Simulation summary

Ba on Zn's site in Zn2SnO4 [P4122] (on the 4c site with 4 O neighbours at a mean 1.99 Å, in the growth that favours it most, with chemical potentials relative to the elements of -5.59 eV for Ba and -2.18 eV for Zn) was studied in r2SCAN with HSE06 band edges (remark: not converged with the cell's size; not checked against measurements), where its defect formation energy of the 0 charge state for EF at the valence band edge equals 2.06 eV and its formation energy with the Fermi level at midgap equals 2.06 eV.

A pair made of a titanium dopant on a silicon site and a carbon dopant on a silicon site in beta-Si3N4 (charge -1, spin 1/2, about Cs symmetry, nucleus: N with 1 C at 1.34 Å, 1 Si at 1.71 Å and 1 Ti at 1.99 Å, 1.99 Å from the atom with the most spin) was studied in r2SCAN on HSE06 geometries, where its Voronoi atomic spin population ρ equals 0.020 electrons.

a Si dangling bond (backed by two O and one Ge) near the interface of SiO2 on Ge(001) (1.1 Å into the amorphous SiO2 from interface 2, total charge 0, reaction: Si• + HCl → Si-Cl + H) was studied in HISS + transition-state theory with a kT/h prefactor (remark: one path at one site in one model; not checked against measurements), where its log10(k_forward [s⁻¹]), ZPE included, at 125 °C equals 9.2 and its log10(k_forward [s⁻¹]), ZPE included, at 400 °C equals 11.0.

The reaction O-H* + TiCl4 → O-TiCl3* + HCl (first ligand exchange) on anatase TiO2(001) surface hydroxylated with 4.7 singly coordinated (terminal) OH per nm² (periodic surface cell, 1.28 nm²) was studied in HSE06-D3(BJ)//r2SCAN+rVV10 (remark: not checked against measurements), where its best-site reaction energy including product desorption, from separated reactants to separated products (best of the sites found) equals -0.73 eV.

Within harmonic transition-state theory on rev-vdW-DF2, H elimination from adsorbed cyclo[CH(CH3)CH2CH2CH2CH2] to cyclo[C(CH3)CH2CH2CH2CH2]* and H* on the D0₂₃-ZrAl3(110) surface terminated by Al (remark: this method missed its lab check on barriers) is found to have a log10 of the forward rate coefficient in s⁻¹ at 200 °C of -1.3, a log10 of the forward rate coefficient in s⁻¹ at 300 °C of 1.0, a log10 of the forward rate coefficient in s⁻¹ at 400 °C of 2.7, a log10 kb (s⁻¹ per site, unit coverages) at 300 °C of 3.0 and a log10 of the reaction probability per incident gas molecule at 300 °C of -11.0.

Within DD-r2SCAN, rhodium in an interstitial position in alpha-Al2O3 [R-3c] (most favourable atomic arrangement for each defect charge) (remark: not checked against measurements) is found to have a lowest eigenvalue of the elastic dipole tensor in charge state +3, with the Fermi level at the VBM (positive for lattice expansion) of 13.7 eV, an intermediate principal value of the elastic dipole tensor (positive = expansive) for charge state +3, Fermi level at the VBM of 13.7 eV and a highest principal component of the elastic dipole tensor, P_max (charge state +3, Fermi level at the valence band maximum, positive for expansion of the host) of 60.7 eV.

Within HISS, Hg on Ti's site in tetragonal SrTiO3 [I4/mcm] (net spin 1 μB at charge -1 and 0 μB at charge -2) (remark: one charge is never the lowest (negative U); the carrier changes its orbital on the way; depends on the cell's size; may include a distortion of the host itself; from an extrapolated curve; such barriers missed their lab check, and real ones can be far lower) is found to have a classical h⁺ capture barrier (CCD curve crossing, q_initial = -2) of 0.01 eV.

Within RPBE//r2SCAN+rVV10, a neutral Sb atom on Ge's site in clean strained-Ge (001) surface (2×1, −3.0% in-plane strain) (periodic surface cell, 1.20 nm²) (remark: r2SCAN+rVV10 missed its lab check; includes a rearrangement of the surface; the reference has a trapped carrier, so it depends on that one's depth) is found to have a segregation energy from layer 9 to the surface layer, negative if favorable of -1.87 eV.

Within optB88-vdW on rev-vdW-DF2 geometries, an ordered monolayer of the phosphonic acid C12H24F3O3P (R-PO(OH)2 → RPO3H* + ½ H2, R = 12,12,12-trifluorododecyl) on clean Ni(111) single-crystal surface (1-molecule cell, 4.81 molecules/nm²) (remark: this kind of calculation missed its lab check; such changes were mostly too negative; noisy by about 0.05 eV) is found to have a work-function modification Δϕ due to the coating of 0.74 eV.

Al(acac)Cl2(ads) → AlCl2(ads) + acac(ads) on NiAl(100) with Al termination (acac: acetylacetonate) was studied in RPBE//rev-vdW-DF2 (remark: an adsorbate has partly split; DFT didn't follow the whole path), where its transition-state energy relative to the adsorbed reactant equals 0.58 eV.

Migration of the chlorine interstitial in Ta2C [P-3m1] (in its stable configuration Cl displaces C and occupies its site, in the direction of fastest diffusion, which lies in the (001) plane) was studied in RPBE + harmonic transition-state theory on rescaled r2SCAN geometries and vibrations (remark: not checked against measurements; the lowest interstitial has a host atom off its site, which may take a high barrier to reach; in the undisturbed crystal it would dissolve less, bind to vacancies more strongly and perhaps move faster; one saddle of the network is mostly a move of host atoms, with an assumed prefactor; one hop wasn't confirmed by a DFT saddle, so a barrier may be higher; most of the impurity would be trapped at vacancies, so a measured diffusivity would be lower; reaching this path from the most stable site may cost more), where its log₁₀[D(100 °C)/(m² s⁻¹)] equals -37.1, its log₁₀[D(400 °C)/(m² s⁻¹)] equals -23.9, its log₁₀[D(800 °C)/(m² s⁻¹)] equals -17.8, its Arrhenius activation energy Ea of diffusion at 400 °C equals 2.19 eV and its log10 of the diffusion pre-exponential factor D0 (m²/s) at 400 °C equals -7.6.

A Zn atom (bonded to 2 C, and to O of the surface) of intact adsorbed ZnEt2 on fluorinated (001) surface of monoclinic HfO2 with a bridging F coverage of 7.6 nm⁻² (adsorbate coverage of 0.95 per nm²) was studied in PBEsol ΔSCF on r2SCAN+rVV10 geometries (remark: not checked against measurements; one of several forms of this termination; the surface is metastable, as it has a lower form), where its ΔBE of Zn 2p3/2 vs. 2-fold C-coordinated Zn in gas-phase Zn(C2H5)2 equals -1.15 eV.

the bond-breaking step N2O* → N2* + oxygen adatom on iridium (111) with a preadsorbed CH2CHCH2 density of 2.9 nm⁻² (cell cross-section 1.03 nm^2) was studied in harmonic transition-state theory on RPBE//rev-vdW-DF2, where its log10 kb (s⁻¹ per site, unit coverages) at 300 °C equals -4.5 and its base-10 logarithm of the reaction probability per incident gas molecule at 300 °C, if not blocked by the layer equals -6.3.

the decomposition of *HCOOH to *HCO and *OH on CO-modified Mo(110) (CO coverage 7.1 nm⁻²) (cell cross-section 1.12 nm^2) was studied in harmonic transition-state theory on RPBE//rev-vdW-DF2 (remark: any barrier to entering the layer is left out), where its base-10 logarithm of the reaction probability per incident gas molecule at 300 °C, if not blocked by the layer equals -4.7.

A pair made of a gallium vacancy defect and a beryllium dopant on a gallium site in GaN (total magnetic moment 2 μB for q = -2 and 1 μB for q = -3) was studied in DD-r2SCAN (remark: the pair isn't bound at some charges; such values missed their lab check), where its relaxation energy in charge state -2, from the equilibrium geometry of charge state -3 equals 0.60 eV, its Huang–Rhys factor S for relaxation in charge state -2 from the geometry of charge state -3 equals 14, its effective phonon energy at charge -2, -2/-3 configuration coordinate equals 37 meV, its relaxation energy in charge state -3, from the equilibrium geometry of charge state -2 equals 0.67 eV, its Huang–Rhys factor S for relaxation in charge state -3 from the geometry of charge state -2 equals 14 and its effective phonon energy at charge -3, -2/-3 configuration coordinate equals 41 meV.

Within r2SCAN+rVV10, Zn-substituted γ-InSe (R3m, 2% Zn on the In site, 3.4×10²⁰ cm⁻³) (bulk layered crystal, periodic array of neutral dopants, site beside 3 Se and 1 In (in its layer's lower half, along z), at the undoped r2SCAN+rVV10 lattice, a competing form, moved to the site beside 3 Se and 1 In (in its layer's upper half, along z), site symmetry 3m) (remark: not checked against measurements) is found to have an energy relative to the preferred configuration with 3m site symmetry of 0.01 eV, an average Zn nearest-neighbor distance of 2.520 Å, a distance from Zn to its closest neighboring atom of 2.481 Å, a longest Zn nearest-neighbor bond length of 2.638 Å and an off-site displacement of the zinc atom of 0.13 Å.

Within rev-vdW-DF2, the band of the C-C stretch of CH2 bonded to C and two Ru (mixed with the scissor of CH2 bonded to C and two Ru; one mode per cell) at the reacting site after the step Et* → CH2=CH2* + H* (earlier: Et is adsorbed alone) on uncovered (0001) face of ruthenium (supercell cross-section 1.0 nm²) (remark: not checked against measurements; the product may have lower forms) is found to have an IIR per cell (E ⊥ surface) of 1.2 km/mol.

Within transition-state theory with Eckart tunneling on PBE0-D3(BJ)//ωB97X-D3(BJ), the gas-phase protolysis Ti(N(CH3)2)4 + CH3CH(CH3)OH → Ti(CH3CH(CH3)O)(N(CH3)2)3 + HN(CH3)2 (remark: the same calculation in ωB97M-V missed its lab check on rates; overstated, as the saddle lies below the reactants) is found to have a log10 of the bimolecular rate constant in cm³/(molecule·s) at 100 °C (high-pressure limit) of -15.4, a log10 of the bimolecular rate constant in cm³/(molecule·s) at 200 °C (high-pressure limit) of -15.6, a log10 of the bimolecular rate constant in cm³/(molecule·s) at 300 °C (high-pressure limit) of -15.7 and a log10 of the bimolecular rate constant in cm³/(molecule·s) at 400 °C (high-pressure limit) of -15.7.

A hydroxyl's O at interstitial H (charge -1; with two electrons trapped on metals) in amorphous multicomponent oxide with In, Ga and Zn cations in a mole ratio of 4:1:1 was studied in LAK ΔSCF on r2SCAN geometries (remark: a learned potential made the glass; some sites may ionize in a larger cell; some sites aren't minima in HSE06; most sites include a lasting rearrangement of the glass; most sites are probably less stable than at charge +1), where its 1-standard-deviation spread of the O 1s XPS chemical shift over 30 sites equals 0.56 eV.

An unsupported (100) film with a thickness of 0.45 nm, made of AlOs [Pm-3m] (3 atomic layers, symmetric Al termination) was studied in RPBE on rescaled r2SCAN geometries (remark: not checked against measurements; the relaxation wasn't fully converged), where its energy per atom relative to the bulk crystal at 0 K (excess atoms referenced to Al metal) equals 0.391 eV atom⁻¹ and its excess energy per unit nominal surface area at 0 K with metallic aluminum as the reference for surplus atoms equals 1.02 J m⁻².

An ordered monolayer of the carboxylic acid C7H6O2 (R-COOH → RCOO* + ½ H2, R = phenyl) on clean Nb(110) single-crystal surface (2-molecule cell, 4.34 molecules/nm²) was studied in BEEF-vdW on rev-vdW-DF2 geometries (remark: not checked against measurements), where its Φ_bare equals 4.67 eV.

A surface Al atom (bonded to 3 N, and to Cl of the adsorbate; 1.7 Å below the adsorbate-free surface's top heavy atom) beside reacted SiMe3Cl (split into C3H9Si (on F) and Cl (on Al)) on (0001)-oriented AlN with three-quarters of a monolayer of fluorine atoms, referenced to the topmost aluminum layer (adsorbate coverage of 1.00 per nm²) was studied in r2SCAN on r2SCAN+rVV10 geometries (remark: the slab has an unscreened polarization field; other products may be lower), where its initial-state Bader charge of Al (no core hole) equals 2.40 e and its QTAIM charge of Al in the presence of the core hole, including the hole's charge equals 2.66 e.

the gas-phase formation of RuOF3I and AlFI2 from RuOF4 and AlI3 via ligand exchange was studied in transition-state theory with Eckart tunneling on ωB97M-V//ωB97X-D3(BJ) (remark: not checked against measurements; in ωB97M-V at 300 °C it's limited by collisions, so only an upper bound; overstated, as the saddle lies below the reactants), where its log10 of the bimolecular rate constant in cm³/(molecule·s) at 100 °C (high-pressure limit) equals -9.7, its log10 of the bimolecular rate constant in cm³/(molecule·s) at 200 °C (high-pressure limit) equals -9.7, its log10 of the bimolecular rate constant in cm³/(molecule·s) at 300 °C (high-pressure limit) equals -9.6 and its log10 of the bimolecular rate constant in cm³/(molecule·s) at 400 °C (high-pressure limit) equals -9.6.

the bond scission step AlI3* → AlI2* + I* on the Al/Ir-terminated (110) facet of IrAl decorated with Al adatoms at 3.9 nm⁻² (cell cross-section 1.02 nm^2) was studied in harmonic transition-state theory on rev-vdW-DF2 (remark: this method missed its lab check on clean surfaces' barriers; may be too fast, as any rise to the separated fragments isn't counted), where its log10 of the reaction probability per incident gas molecule at 300 °C equals 0.0.